Task: estimate the GGA-PBEsol result for Zn2CsI5 (space group No. 5).
Answer: VRH shear modulus G 4.21 GPa, E_VRH 10.74 GPa, Hill-averaged Poisson ratio 0.277, polycrystalline longitudinal elastic wave velocity vl 1.711 km s⁻¹ and aggregate shear-wave velocity VS 0.951 km s⁻¹